Calculated properties

Ta3Al2C (P4132), (110) surface, ending in 2 Ta over 2 Al by r²SCAN → outer atoms move out from slab middle (Ta) -0.20 Å